half-Heusler BiMgCu, at 3 GPa
functional: LDA
density of states within about 0.2 eV of the Fermi level: 0.183 states/eV per atom
mean Fermi velocity: 8.113 10⁵ m/s

Cu3VSe3Te (space group R3m)
functional: PET-OMAD-S+D3(BJ) (machine-learned potential)
volume: 20.3 Å³/atom